Computed values

UBi2O6 (space group P-3m1, #164) (+1% (0001) biaxial strain) was studied in r2SCAN, where its elastic strain energy equals 2.128 meV per atom and its ⟨σ∥⟩ (tension positive) equals 2.433 GPa. Within r2SCAN-L, ordered Cd2PdGa0.5Al0.5 (space group P-6m2, #187) (-2.4% (0001) biaxial strain) (remark: doubtful) is found to have an elastic strain energy of 14.47 meV per atom. In7AlSb8 (space group Amm2) (-3% uniaxial strain along [010], other dimensions held) was studied in PBEsol, where its elastic strain energy equals 6.956 meV per atom and its tension-positive uniaxial stress equals -2.326 GPa. Within SevenNet-l3i5 (machine-learned potential), CrInTe4 (space group P2/m, #10) (uniaxial ε_[010] = -4.5%, ε⊥ = 0) is found to have an elastic strain energy of 10.88 meV per atom and a tension-positive uniaxial stress of -2.061 GPa. CaTiP2O8 (space group C2/m) (+3.6% biaxial strain in the (100) plane) was studied in PBEsol (remark: doubtful: two programs disagree under PBEsol), where its elastic strain energy equals 16.66 meV per atom. Within PBEsol, BeHg4Se5 (space group I-4, #82) (-0.8% (100) biaxial strain) is found to have an elastic strain energy of 0.616 meV per atom and a ⟨σ∥⟩ (tension positive) of -0.475 GPa. Sr2Pd3CuBi4 (space group P-4m2, #115) (-2.4% strain applied along the [100] axis) was studied in HISS (remark: doubtful), where its elastic strain energy equals 1.258 meV per atom. NbCrN (space group P4/nmm) (+1% uniaxial strain along [110]) was studied in MACE-MPA-0 (machine-learned potential), where its elastic strain energy equals 1.440 meV per atom and its tension-positive uniaxial stress equals 4.047 GPa. Within GAM, Ca8Co (space group Fm-3m, #225) (+0.75% strain applied along the [110] axis) is found to have an elastic strain energy of 0.127 meV per atom and a tension-positive uniaxial stress of 0.212 GPa. Within PET-OMat-S+D3(BJ) (machine-learned potential), Bi5SbS4Te5 (space group P3m1, #156) (+2% (0001) biaxial strain) is found to have an elastic strain energy of 5.126 meV per atom and a ⟨σ∥⟩ (tension positive) of 1.346 GPa. Within BEEF-vdW, YSc4Ir5 (space group P4/mmm) (+2.4% biaxial strain in the (001) plane) (remark: doubtful: the k-mesh, or the interpolation on it, may be too coarse) is found to have an elastic strain energy of 14.62 meV per atom and a ⟨σ∥⟩ (tension positive) of 4.419 GPa. Within PBEsol, Fe4Ir (space group I4/m) (-1.2% biaxial strain in the (100) plane) (remark: doubtful) is found to have an elastic strain energy of 3.634 meV per atom. Within MACE-MPA-0 (machine-learned potential), hafnium orthosilicate (HfSiO4) (space group I4_1/amd, #141) (-0.5% strain applied along the [001] axis) is found to have an elastic strain energy of 0.354 meV per atom and a tension-positive uniaxial stress of -2.063 GPa. Within PET-OMat-S (machine-learned potential), Fe3Pd5 (space group P4/mmm, #123) (-1.6% strain applied along the [100] axis) is found to have an elastic strain energy of 4.654 meV per atom and a tension-positive uniaxial stress of -4.825 GPa. MnFe5GeGa (space group Amm2) (+1.5% uniaxial strain along [010], other dimensions held) was studied in HSE06 (remark: doubtful), where its elastic strain energy equals 2.320 meV per atom and its tension-positive uniaxial stress equals 3.421 GPa. Within PET-OMat-S (machine-learned potential), V3FeAl2C2 (space group P3m1, #156) (+2% (0001) biaxial strain) is found to have an elastic strain energy of 9.062 meV per atom and a ⟨σ∥⟩ (tension positive) of 5.990 GPa.